First-principles data

- tetragonal WCrO6 (P4/mmm): PET-OMat-S (machine-learned potential) bulk modulus 141 GPa
- monoclinic Li2V3WO8 (C2/c): PBE+U formation energy -2.43 eV/atom
- orthorhombic ScSn2BiO6 (Imm2), ε_biax = -4.5% in the (001) plane: PET-OMat-S+D3(BJ) (machine-learned potential) volume 14.6 Å³/atom
- rhombohedral Li2CoMn3O8 (R3m), ε_biax = +0.5% in the (0001) plane: BLYP+U largest spin moment on one atom 2.983 μB